DFT results

Within GGA-PBE, monoclinic NbVGa6 in C2/m, monoclinic (strained +2.25% in shear between [100] and [010]) is found to have a density of states within about 0.2 eV of the Fermi energy of 0.197 states/eV per atom.
Within PBE+D4, tetragonal Al3As2Sb in I-4m2, tetragonal (keeping the Ga3As2Sb lattice) is found to have a K_0 of 65 GPa.
Within DFT-LDA, trigonal ordered Sn0.5Ge0.25Si0.25 in P3m1, trigonal (biaxially strained by +1.5% in the (0001) plane) is found to have a lowest zone-center optical phonon frequency (negative if imaginary) of 45.79 1/cm.
trigonal InGaAlSb3 in P3m1, trigonal (biaxially strained by +1.5% in the (0001) plane) was studied in PET-OMat-S (machine-learned potential) (remark: without LO-TO splitting), where its highest-frequency Γ mode without LO–TO splitting equals 297 1/cm.
rhombohedral ordered Ge1.5Si1.5N4 in R3, rhombohedral (biaxially strained by +2.25% in the (0001) plane, cell otherwise fixed) was studied in DFT-LDA, where its strain energy E_s equals 17.92 meV/atom and its mean in-plane stress (negative in compression) equals 12.17 GPa.
monoclinic ordered Mg0.25Cd0.75S0.375Se0.625 in Cm, monoclinic was studied in r2SCAN meta-GGA, where its m_e* equals 0.15 m_0.
cubic Ta4Al3Ru in Im-3m, cubic was studied in GGA-PBEsol (remark: without LO-TO splitting), where its highest-frequency Γ mode without LO–TO splitting equals 321 1/cm.
monoclinic CoNi3O4 in P2/m, monoclinic (uniaxially strained by -0.75% along [100]) was studied in GGA-PBEsol, where its magnetization M equals 0.12 μ_B/atom.
Within GGA-PBEsol, rutile TiO2 is found to have a lowest zone-center optical phonon frequency (negative if imaginary) of 89.37 1/cm.
Within LDA+SOC, rhombohedral ordered Hf0.5Zr0.5Se2 in R-3m, rhombohedral is found to have a density of states within about 0.2 eV of the Fermi energy of 0.396 states/eV per atom.
Within GGA-PBEsol, CaCdB4H16 in Cmm2 is found to have an E_f of -0.17 eV atom⁻¹.
orthorhombic WTiIr2Co4 in Amm2, orthorhombic was studied in r2SCAN meta-GGA, where its density of states within about 0.2 eV of the Fermi energy equals 0.678 states/eV per atom.
Ru3NiGeSi2 in Pnma was studied in GGA-PBE, where its magnetization M equals 0.00 μ_B/atom.
cubic Ba2CaOsO6 in Fm-3m, cubic (biaxially strained by +2.25% in the (111) plane) was studied in revPBE, where its density of states within about 0.2 eV of the Fermi energy equals 0.464 states/eV per atom, its spin polarisation of the electronic states near the Fermi level equals 90.06 %, its maximum spin magnetic moment on a single atom equals 0.845 μ_B, its strain energy E_s equals 8.113 meV/atom and its mean in-plane stress (negative in compression) equals 3.631 GPa.
Within SevenNet-0 (machine-learned potential), ScInN2 in P3m1 is found to have a K_0 of 135 GPa.
trigonal Ni2CuAl2 in P3m1, trigonal was studied in GGA-PBEsol, where its E_f equals -0.38 eV atom⁻¹.